Formula & Case & Theory & Remark & Result & experiment \\
\hline
six-coordinate site of α-AlF3(01-12) & reaction Al(hfac)2* + F* → Al vacancy + AlF(hfac)2(g) at a top Al atom (originally bonded to 6 F), in-plane supercell area: 1.92 nm2 & rev-vdW-DF2//r2SCAN+rVV10 & not checked against measurements; a state may be metastable & ΔE_des of the etch product 4.48 eV & - \\
indium gallium oxide (amorphous, 2 In per 1 Ga) & In atom (bonded to 5 O; 3.50 Å from the defect) at interstitial H (charge -1; as a hydroxyl; nearest metals Ga at 2.5 Å, In at 2.7 Å, In at 2.8 Å, In at 3.0 Å and In at 3.1 Å) & r²SCAN & not checked against measurements; a learned potential made the glass; it may ionize in a larger cell; metals trap two of the electrons, and in HSE06 such forms are almost never as stable as charge +1; includes a lasting rearrangement of the glass; without the cell's charged background, about 0.2 eV higher per unit of positive charge; with the core hole its sign may differ & initial-state In 1s binding energy relative to the average for indium in the defect-free film -0.17 eV; initial-state In 1s core-level shift (CLS) from the same atom's binding energy in the pristine structure -0.10 eV & - \\
H/Si0.5Ge0.5(100)-(2×1) at a coverage of 1 H per dimer atom & recoil ejection of GeH from the surface, kick 50° from the outward normal at a random open azimuth to the group GeH as a whole, which has 2 Ge-Ge and 1 Ge-Si bonds to the surface and whose Ge lies 1.45 Å below the highest atom, 1.22 nm² cell at 0 K, one trajectory after a recoil of 9.039 eV & r2SCAN molecular dynamics & - & upward displacement of the GeH after 205.89 fs 3.50 angstrom; upward displacement of the GeH after 269.44 fs 4.00 angstrom; upward displacement of the GeH after 344.25 fs 4.51 angstrom & - \\
a-SiO2 with a free-OH surface coverage of 1.4 groups/nm² & etch step (*O)SiF3 + HF(g) + HF(g) → *OH + HF(g) + SiF4(g) (HF breaking the last Si-O back bond, with a second HF as the proton's relay; once the site has reacted with 2 HF), Si center with bond distances of 1.56, 1.57 and 1.58 Å to F and 1.59 Å to O before reaction, 1.59 Å bond cleaved, 1.45 nm² simulation cell & r2SCAN+rVV10 & one patch of a glass that a learned potential made; one site of one small amorphous model; the surface is metastable, as it has a lower form & ΔZPE‡ (relative to the adsorbed state) -0.07 eV; transition-state ZPVE relative to that of the separated reactants 0.08 eV; zero-point energy correction to the co-adsorption energy of the two reactant molecules 0.15 eV; zero-point energy correction to the reaction energy from separated reactants to separated products 0.05 eV & - \\
amorphous mixed oxide of indium, gallium and zinc in the atomic proportions 4:1:1 & O atom (bonded to 3 In; 2.49 Å from the defect) at interstitial H (charge +1; as a hydroxyl; nearest metals In at 2.6 Å, In at 2.7 Å, In at 2.7 Å, In at 3.0 Å and In at 3.1 Å) & r²SCAN & not checked against measurements; a learned potential made the glass; without the cell's charged background, about 0.2 eV higher per unit of positive charge; with the core hole its sign may differ & initial-state O 1s binding energy relative to the average for oxygen in the defect-free film -0.18 eV; initial-state O 1s core-level shift (CLS) from the same atom's binding energy in the pristine structure 0.37 eV & - \\
ferroelectric orthorhombic hafnium oxide & Y_Hf-Zr_Hf pair, charge 0, spin 1/2, about C1 symmetry, nucleus: Zr with 7 O at 2.04 to 2.25 Å, part of the defect, 4.38 Å from the atom with the most spin & HSE06 & the isotropic part is numerically unsure by about 3 MHz; the electron may be partly the host's own; the isotropic part lacks core polarization & ⁹¹Zr principal hyperfine coupling constant of smallest magnitude -0.03 MHz; A(⁹¹Zr) principal value (middle in magnitude) -0.13 MHz; A(⁹¹Zr) principal value (largest in magnitude) -0.49 MHz & - \\
clean GaAs(110) & C atom (bonded to 3 H and N; one of 6 alike) of intact adsorbed ZrCp(NMe2)3, surface coverage 0.74 nm⁻² & HSE06 ΔSCF on r2SCAN+rVV10 geometries & not checked against measurements & C 1s XPS peak shift on the binding-energy scale, referenced to the C site bonded to 3 H and N in the gas-phase ZrCp(NMe2)3 precursor -0.22 eV & - \\
amorphous mixed oxide of indium, gallium and zinc in the atomic proportions 1:3:2 & Ga atom (bonded to 4 O; to 5 O without the defect; 2.42 Å from the defect) at an O vacancy (charge +2; the missing O was bonded to 1 In, 2 Ga and 1 Zn; nearest metals In at 2.1 Å, Zn at 2.3 Å, Ga at 2.4 Å, Ga at 2.4 Å and In at 2.8 Å) & r²SCAN & not checked against measurements; a learned potential made the glass; without the cell's charged background, about 0.2 eV higher per unit of positive charge; with the core hole its sign may differ & initial-state Ga 1s binding energy relative to the average for gallium in the defect-free film 0.15 eV; initial-state Ga 1s core-level shift (CLS) from the same atom's binding energy in the pristine structure 0.29 eV & - \\
Si3H8* + F* → SiH3SiH2SiH2* + HF* step on Si-terminated WSi2(112) (tetragonal phase) at 14.5 nm⁻² F precoverage & periodic surface cell of 1.24 square nanometres & harmonic transition-state theory on rev-vdW-DF2 & this method missed its lab check on clean surfaces' barriers; the surface itself rearranges; the layer rearranges into a lower form than its reference; the layer has a lower arrangement that the search missed; may include a further rebuilding of the surface & log10 of the forward rate constant in s⁻¹ at 200 °C, per site at unit coverages -8.0; log10 of the forward rate constant in s⁻¹ at 300 °C, per site at unit coverages -4.5; log10 of the forward rate constant in s⁻¹ at 400 °C, per site at unit coverages -2.1 & - \\
bare NiAl(110) & ordered monolayer of the alkyne C10H18 (R-C≡CH → RCC* + ½ H2, R = octyl), 4.33 molecules per nm², 1 per cell & optB88-vdW on rev-vdW-DF2 geometries & not checked against measurements; noisy by about 0.05 eV & bare-substrate work function 4.91 eV & - \\
amorphous In-Ga-Zn oxide (In:Ga:Zn = 1:4:1) & O atom (bonded to 2 Ga and 1 Zn; to 2 Ga and 2 Zn without the defect; 3.24 Å from the defect) at interstitial H (charge -1; as a hydroxyl; nearest metals Zn at 2.7 Å, In at 2.7 Å, In at 3.1 Å, Zn at 3.2 Å and Ga at 3.3 Å) & r²SCAN & such values missed their lab check; a learned potential made the glass; metals trap two of the electrons, and in HSE06 such forms are almost never as stable as charge +1; the sign means little, as η is near 1 & C_Q(¹⁷O) 4.90 MHz; EFG tensor asymmetry 0.90 & - \\
a-AlOF & ligand transfer F* + Si(CH3)3(NMe2) → NMe2* + SiF(CH3)3, which hands NMe2 to a top Al atom (originally bonded to 4 F and 2 O), in-plane supercell area: 1.39 nm2 & r2SCAN+rVV10 & this method missed its lab check on barriers; a lower path may exist; one site of one small amorphous model; the starting site has a lower form & reaction barrier with respect to the adsorbed reactant 1.64 eV; energy of the TS referenced to the separated reactants 0.91 eV; reverse activation energy from the adsorbed products 2.45 eV; overall barrier height with desorption, max(Ej − Ei) for state j after state i 1.64 eV & - \\
AlN(10-10) with all top-layer Al and N atoms singly terminated by OH and H, respectively & etch step *Al + *NH + HCl(g) + H2O(g) → *Al-Cl + *NH-H + H2O(g) (HCl splitting its H-Cl bond over Al and NH, with H2O as the proton's relay), lateral cell size: 0.93 nm² & HSE06-D3(BJ)//r2SCAN+rVV10 & not checked against measurements; other bonds change too; the surface is metastable, as it has a lower form & reaction energy ΔE at the most favourable site found (isolated reactants to isolated products) 1.18 eV & - \\
substitutional O on the C site with added H near the SiO2/4H-SiC{0001} interface & 4H-SiC(0001) Si-face/SiO2, interface no. 1, 4.2 Å on the semiconductor side & TASK & one site in one model; a metastable level in HSE06; the same calculation in HSE06 missed its lab check & thermodynamic transition level ε(+3/+2) relative to the 4H-SiC valence band maximum 1.14 eV & - \\
reaction Ni(acac)2* → Ni(CH3C(O)CHC(CH2)O)(acac)* + H* on Ni/Si-terminated NiSi(111) precovered with 3.9 CH3 per nm² & 1.54 nm² cell, acac: acetylacetonate & harmonic transition-state theory on rev-vdW-DF2 & this method missed its lab check on clean surfaces' barriers; any barrier to entering the layer is left out; may be too fast, as any rise to the separated fragments isn't counted & log₁₀ of the reaction probability per gas-surface collision at 300 °C, without blocking by the layer -4.7 & - \\
zinc blende cadmium telluride & Sn_Cd defect, charge-state-specific ground-state geometry & HSE06 & not checked against measurements & (2+/+) charge transition level above the VBM 0.66 eV; d(ET − EV)/dp, +2/+1 level -6 meV/GPa; pressure coefficient of EC − ε(+2/+1) 92 meV/GPa & CdTe (F-43m): defect level above the valence band 0.8 eV (for Sn, deep donor, Sn2+/3+ level) \\
amorphous In-Ga-Zn oxide (In:Ga:Zn = 5:1:3) & In atom (bonded to 5 O; 3.62 Å from the defect) at an O vacancy holding one H (charge +1; as H on metal; the missing O was bonded to 1 In, 1 Ga and 1 Zn; nearest metals Ga at 1.7 Å, Zn at 1.8 Å, In at 2.3 Å, Zn at 3.4 Å and In at 3.5 Å) & HSE06 on r2SCAN geometries & such values missed their lab check, which had only other elements; a learned potential made the glass; the sign means little, as η is near 1 & ¹¹⁵In quadrupole coupling C_Q (eQV_zz/h) -343 MHz & - \\
Si(100)-(2×1) with every dimer capped by one NH2 and one H, the NH2 groups aligned on one side of the row & surface N atom (bonded to H and Si, and to C of the adsorbate; level with the adsorbate-free surface's top heavy atom) beside reacted CF2 (turned into CHF2 (with H from the slab, on N)), surface coverage 0.85 nm⁻² & HSE06 ΔSCF on r2SCAN+rVV10 geometries & other products may be lower & N 1s binding energy (referenced to the vacuum level of the adsorbate-free surface, calibrated to one measured line) 403.23 eV & - \\
the reactant complex of the gas-phase ligand exchange PtH(CH3)(cod) + AlH3 → PtH2(cod) + AlH2(CH3) & singlet; cod: 1,5-cyclooctadiene & ωB97X-D3(BJ) & - & distance between the Al and C atoms that become bonded in the reaction 3.21 angstrom; MBO(Al–C) for the bond formed during the reaction 0.00 & - \\
3C-SiC (F-43m) with S on 3.12% of the Si sites (1.5×10²¹ cm⁻³) & periodic array of neutral dopants, at the undoped r2SCAN lattice, site symmetry 3m, no spin-orbit coupling & r²SCAN & not checked against measurements; one dopant per cell can't show mixed charge states & number of free carriers each dopant contributes to the host bands 0.00 & - \\
single Sb adatom on the Mo(100) surface & - & transition-state theory on RPBE with PBEsol's prefactor & the same calculation in r2SCAN+rVV10 missed its lab check on barriers; probably depends on the cell's size; the prefactor is assumed, and may be tenfold off & per-path rate constant for adatom exchange with a surface atom at 25 °C 2.8e-14 s⁻¹; per-path rate constant for adatom exchange with a surface atom at 100 °C 5e-09 s⁻¹; per-path rate constant for adatom exchange with a surface atom at 250 °C 0.0049 s⁻¹; per-path rate constant for adatom exchange with a surface atom at 400 °C 10 s⁻¹ & - \\
ligand redistribution Al(CH3)2Cl(g) + SiCl(CH3)3(g) → Al(CH3)Cl2(g) + Si(CH3)4(g) & - & ωB97X-D3(BJ) & - & bond length r(Al–C) (reactant 1, reacting bond) 1.94 angstrom; Mayer bond order of the first reactant's reacting aluminum–carbon bond 1.10; Hirshfeld charge of Al in the first reactant 0.58 e; R_Si–Cl (reacting bond in reactant 2) 2.08 angstrom; MBO of the reacting Si–Cl bond in reactant 2 1.09; Hirshfeld charge of the silicon atom in the second reactant 0.39 e & - \\
reaction Al(CH3)2Cl* → Al(CH3)2* + Cl* on Al-terminated γ-TiAl(110) precovered with 17.5 Al per nm² & periodic surface cell of 1.37 square nanometres & rev-vdW-DF2 & - & Al-Cl bond length in the transition state (breaking bond) 3.49 angstrom; imaginary frequency of the transition state (magnitude, rigid slab) 55 cm-1; transition-state net Bader charge of the adsorbate -0.43 e; ZPE correction to Ea,fwd -0.02 eV & - \\
Mg,Nb-codoped polar orthorhombic HfO2 (Pca2₁) with 6.25% Mg and 12.5% Nb on the cation sites & at zero stress, single quasirandom Hf26Nb4Mg2O64 supercell without domain walls, tensor axes: 1 long axis, 3 along P (P = 0 in fluorite) & HSE06 & not checked against measurements & C11 305 GPa; C22 395 GPa; C33 392 GPa; C23 121 GPa; C13 76 GPa; C12 114 GPa & - \\